DFT results

Q: What does HSEsol give for Ge2SbScTe5 (space group P3m1, #156)?
A: The calculated lowest direct band-gap energy E_dir is 0.628 eV.

Task: estimate the PBE result for Al4InP5 (space group R3m, #160) ([0001] axis strained uniaxially by -2%).
Answer: average Poisson strain 0.436 %